Calculated properties

| formula | symmetry | case | method | result |
|---|---|---|---|---|
| orthorhombic ReUB4 | Cmmm | - | r2SCAN+SOC | D(E) averaged from about 0.4 eV below to about 0.4 eV above EF 0.612 states/eV per atom |
| hexagonal PtTi6Ge2 (10-10) surface | P-62m | 6.2 Å thick | r2SCAN | D(E) averaged from about 0.2 eV below to about 0.2 eV above EF 1.333 states/eV per atom |
| orthorhombic CoY3 (001) surface | Pnma | 15.4 Å thick | PBEsol | electron work function 3.38 eV |
| CsSiP2O7F | P21 | Sn substituting for P (site 2 of 2), 1 in 8 | HSE06 | substitution energy E_sub 6.85 eV |
| monoclinic AlGa3As4 | P21 | Zn substituting for Ga (site 3 of 3), sublattice concentration 1/12 | PBEsol | substitution energy E_sub 0.39 eV |
| trigonal tantalum diboride | P-3m1 | Zn substituting for Ta, sublattice concentration 1/18 | r2SCAN | D(E) averaged from about 0.4 eV below to about 0.4 eV above EF 0.295 states/eV per atom |
| trigonal W2Nb3TaC3 | P3m1 | neutral Nb antisite on the Ta site, supercell of 36 atoms | HSE12 | D(E) averaged from about 0.4 eV below to about 0.4 eV above EF 0.283 states/eV per atom |
| Sr3Fe2GaO9 | P-3m1 | neutral Fe vacancy, 45-atom cell | PBEsol | D(E) averaged from about 0.4 eV below to about 0.4 eV above EF 0.383 states/eV per atom; near-EF spin polarization -20.86 %; net spin magnetic moment per cell 16.99 μB; largest on-site spin moment 2.180 μB |
| tetragonal Zn4RuSc2 | P4/nmm | Cd substituting for Zn, sublattice concentration 1/16 | LDA | D(E) averaged from about 0.4 eV below to about 0.4 eV above EF 0.315 states/eV per atom |
| trigonal manganese ditelluride | P-3m1 | vanadium substituting for Mn, sublattice concentration 1/9 | rVV10 | D(E) averaged from about 0.4 eV below to about 0.4 eV above EF 0.624 states/eV per atom; near-EF spin polarization 17.46 %; net spin magnetic moment per cell 26.05 μB; largest on-site spin moment 3.309 μB |
| monoclinic Ge4STe3 | Cm | - | HSE06 | calculated maximum bandgap in the neighbourhood of the Fermi energy 0.507 eV; calculated ε(lowest unoccupied) − ε(highest occupied) 0.507 eV |
| SrCuP | P63/mmc | As substituting for P, 1 in 8 | PBEsol | D(E) averaged from about 0.4 eV below to about 0.4 eV above EF 0.167 states/eV per atom |
| monoclinic Cd8S6TeSe | Pm | - | evGW0@r2SCAN | median energy of optical excitations 6.421 eV |
| tetragonal barium aluminum sulfide | I422 | - | PBEsol | lowest q = 0 optical phonon frequency ν_opt (minus sign if imaginary) 45.68 1/cm |
| orthorhombic Sn3Y3Ge | Cmcm | - | PET-MAD-S 1.6 (machine-learned potential) | θD from elastic constants 269.1 K |
| elpasolite AlLiK2H6 | - | - | r2SCAN0 | calculated maximum bandgap in the neighbourhood of the Fermi energy 4.668 eV; calculated ε(lowest unoccupied) − ε(highest occupied) 4.668 eV |